{"compound": "ordered Hf0.4Zr0.6Se1.4Te0.6", "space_group": "Cm", "method": "HSE06+D3(BJ)", "calculated band gap [eV]": 0.26}
{"compound": "TiCoNiCu", "system": "(110) film, about 8 Å thick, with Mo for the outermost Cu", "method": "HISS", "calculated band gap [eV]": 0.00}
{"compound": "ZrInAl2(1 0 0) surface", "space_group": "I-4m2", "system": "film thickness 6.0 Å", "method": "PBEsol", "calculated band gap [eV]": 0.00}
{"compound": "TaMoS2Se2", "space_group": "Pmc21", "system": "2D sheet, 2 monolayers", "method": "HSE06+D3(BJ)", "calculated band gap [eV]": 0.00}